Simulation summary

Calculations on aqueous [Hf(C2H2O3)(OH)2(H2O)3] (pentagonal bipyramidal, singlet, ligand bound by 1 alcohol O and 1 carboxyl O; ligand, in any protonation state: glycolate) with B3LYP-D4/C-PCM with no outer waters yield a bond length from Hf to the ligand's alcohol O of 2.073 Å, a Hf–O(carboxyl) distance of 2.190 angstrom, a minimum Hf–OH bond distance of 2.012 angstrom, a largest Hf–O(hydroxido) bond distance of 2.060 angstrom, a min. Hf–water bond length of 2.312 angstrom and a longest Hf–O(H2O) bond of 2.355 angstrom.